{"compound": "Co₂SnPb₃", "space_group": "Fmm2, #42", "method": "PBEsol", "remark": "doubtful: the cell and its end members may not have kept one structure", "excess enthalpy over a mechanical mixture of I4/mcm CoSn₂ and I4/mcm CoPb₂ [meV/atom]": 16.29}